According to r²SCAN, Zn in place of Si near the interface of amorphous SiO₂ atop amorphous InGaZnO₄ in model 2 (d = 1.9 Å from interface 2 into a-SiO₂, local coordination 4 × O) (remark: one site in one model; shallow levels aren't counted; includes a wider rearrangement of the stack) has a stable charge state at the VBM of amorphous InGaZnO₄ of 0.00 e and a stable defect charge for the Fermi level at the bottom of the conduction band of amorphous InGaZnO₄ of -2 e.